First-principles data

Q: What does r²SCAN+rVV10 give for the reaction SiCl2(g) + CH3* → CH2(SiHCl2)* (insertion in a surface bond) at a surface Si atom at a step's edge on H-covered 4H-SiC(0001̄) with bilayer steps, apart from the reacting sites (H on an adjacent Si, 2.62 nm² surface cell)?
A: The d(Si–C) at the TS (bond formed) is 2.19 angstrom, the d(Si–H) at the TS (bond formed) is 1.50 angstrom, the R(C-H) in the transition-state geometry, bond broken is 1.62 angstrom and the minimum possible magnitude of the imaginary frequency at the saddle point is 1310 cm⁻¹.

Task: estimate the r²SCAN+rVV10 result for the etch step (*O)SiF3 + CF2(g) → SiF3-CF2-*O (CF2 inserting into the Si-O back bond; once the site has reacted with 2 HF) on α-cristobalite SiO2(101) with 4.9 single silanols per nm² (1.63 nm² cell).
Answer: Si-C distance at the transition state (a bond that the reaction forms) 1.88 Å, O-C distance at the transition state (a bond that the reaction forms) 1.72 Å, silicon–oxygen separation in the transition state for the bond that breaks 1.86 angstrom and lower limit on the imaginary-mode frequency νi at the saddle point 222 cm⁻¹

Q: What does r²SCAN+rVV10 give for the reaction Si-H* + AlMe2(OiPr) → Si-Me* + AlHMe(OiPr) (ligand's swap with surface hydrogen) on Si(100)-(2×1):H (one H per dimer atom) (1.18 nm² supercell)?
A: The TS bond length of the new Si-C bond is 2.30 angstrom, the TS bond length of the new Al-H bond is 1.70 angstrom, the saddle-point distance R(Si···H) of the bond broken in the reaction is 1.68 angstrom and the saddle-point distance R(Al···C) of the bond broken in the reaction is 2.08 angstrom.